Simulation summary

1. Ba2Ag5Zn4 (C2/m): r2SCAN 5d-projected local density of states at the Fermi level per eV per barium atom 0.80, 4d-projected local density of states at the Fermi level per eV per silver atom 0.032, 3d-projected local density of states at the Fermi level per eV per zinc atom 0.006